Computed values

Compound & System & Functional & Force pulling the Ge back (at 80.44 fs) [eV/Å] & Force pulling the Ge back (at 98.04 fs) [eV/Å] & Force pulling the Ge back (at 117.84 fs) [eV/Å] & Force pulling the Ge back (at 144.24 fs) [eV/Å] & Force pulling the Ge back (at 177.24 fs) [eV/Å] \\
\hline
H-Ge(111) with one Ge-H bond on each topmost Ge atom & recoil ejection of Ge from the surface, 0 K, 1.25 nm² cell, one trajectory: Ge kicked outward along the normal with 11.12 eV, 4 Ge-Ge bonds to the surface, 2.34 Å below the topmost atom & r2SCAN molecular dynamics & 2.89 & 2.17 & 1.33 & 0.83 & 0.46 \\